DFT results

| Crystal | Case | Method | Remark | Segregation energy from the sixth atomic layer to the fourth atomic layer (negative if favourable) [eV] |
|---|---|---|---|---|
| clean GaAs(001)-β2(2×4) | neutral Si atom on Ga's site, 2.55 nm² slab cell | HSE06-D3(BJ)//r²SCAN+rVV10 | r2SCAN+rVV10 missed its lab check; includes a rearrangement of the surface; the reference has a trapped carrier, so it depends on that one's depth | -0.24 |
| H-covered GaN(0001)-2×2 with N adatoms | neutral S atom on N's site, 1.05 nm² cell | rev-vdW-DF2//r²SCAN+rVV10 | r2SCAN+rVV10 missed its lab check; may include the trapping of the dopant's carrier; the polar slab has an unscreened field | -0.34 |
| H-terminated 4H-SiC(000-1) | neutral As atom on Si's site, periodic cell with a 0.98 nm² cross section | rev-vdW-DF2//r²SCAN+rVV10 | r2SCAN+rVV10 missed its lab check; a state is metallic, and so sensitive to the k-mesh | 0.06 |
| H-covered GaN(000-1) | neutral Si atom on Ga's site, H on three top atoms in four, 1.05 nm² cell | r²SCAN+rVV10 | this method missed its lab check; the polar slab has an unscreened field | -0.01 |